First-principles data

1. freestanding (010)-oriented Hf<sub>0.5</sub>Zr<sub>0.5</sub>O<sub>2</sub> thin film 6 cation layers thick, cut from the ferroelectric orthorhombic Pca2_1 phase, polar axis: c, ordering: alternate Hf and Zr planes, adsorbates: none: PBEsol on r2SCAN+rVV10 geometries (remark: not checked against measurements; it may have no barrier to the lower form; only metastable) surface energy (mean of both faces) 1.80 J/m², energy with respect to the bulk monoclinic (P21/c) phase 553.9 meV per cation, absolute difference in E<sub>vac</sub> between the top and bottom surfaces 0.00 eV
2. hexagonal cobalt (Co) in P6<sub>3</sub>/mmc, [0001]-oriented step edge on the (10-10) face, vicinal surface: (2-1-10), unreconstructed, step height: one layer, terrace width: 3.7 Å, terrace termination: short d<sub>12</sub>, edge termination: 2nd lowest PBEsol energy, min. CN: 5 (Co): r2SCAN+rVV10 on rescaled PBEsol geometries (remark: this method missed its lab check; a single point with large forces left, so relaxing it would change the energy) step energy per repeat unit along the edge 1046 meV, step line energy 261.2 meV/Å
3. single CuInP<sub>2</sub>S<sub>6</sub>-type layer of CuInP<sub>2</sub>Se<sub>6</sub>, initially polar structure relaxed under +4% biaxial strain, P pointing up: DFT (r2SCAN) (remark: not checked against measurements) in-plane lattice parameter a 6.705 angstrom, thickness d (outermost atomic plane to outermost atomic plane) 3.47 angstrom, out-of-plane 2D polarization (positive upward) 3.42 pC/m, electrostatic potential step ΔV (upper minus lower vacuum) 0.386 V, mean in-plane 2D stress σ, tension positive 2.54 N/m
4. ZB GaN containing 8.33% lithium and 8.33% tantalum (cation basis), stress-free, Ga<sub>40</sub>Li<sub>4</sub>Ta<sub>4</sub>N<sub>48</sub> SQS supercell, one configuration: DFT (PBEsol) (remark: the same calculation in HSE06 missed its lab check) theoretical band gap E<sub>g</sub> (counting any defect levels) 0.83 eV
5. reaction intermediate of Si-N bond cleavage by HF in water for Si(OH)<sub>3</sub>-NHSiH<sub>3</sub>, a molecular cluster model of silicon nitride, 2 further explicit waters, etchant at 1 mol/L, associative path; at this point: adduct: B3LYP-D4/C-PCM Si–N distance to the leaving group 1.960 angstrom, Si–F distance to the incoming group 1.710 angstrom, angle between the newly bound group and the leaving group at the reaction center 179 °
6. reaction Si3H8* → SiH3SiH2* + SiH3* on Si-terminated PtSi(011) (axes b < a < c) precovered with 15.8 Si per nm², lateral cell area: 1.58 nm²: RPBE//rev-vdW-DF2 (remark: the surface itself rearranges; the layer rearranges into a lower form than its reference; the search may have missed a lower arrangement of the layer) E<sub>a</sub>,rev (from separately adsorbed products) 2.45 eV
7. layered hexagonal GaN alloyed with Ca and Hf (8.33% and 8.33% of the cation sublattice, respectively), flat layers imposed, 0% biaxial strain relative to the wurtzite phase's (0001) plane, one Ga<sub>40</sub>Ca<sub>4</sub>Hf<sub>4</sub>N<sub>48</sub> SQS cell: HSE06 on r2SCAN+rVV10 geometries (remark: not checked against measurements) energy of the highest occupied state measured from the wurtzite film's, with the anions as the common reference 0.41 eV, conduction-band edge referenced to that of the wurtzite film, with anion-site alignment 0.19 eV
8. zircon-type ZrSiO<sub>4</sub>, Ta<sub>i</sub>, Δμ<sub>i</sub> = 0 for all elements, relative to the elemental phases: rev-vdW-DF2 with HSE06 band edges (remark: a lower state may be missing; an unsure finite-size correction; not checked against measurements) formation energy ΔE<sub>f</sub> with the Fermi level at the center of the bandgap 4.38 eV, defect charge state q (E<sub>F</sub> at midgap) 3 e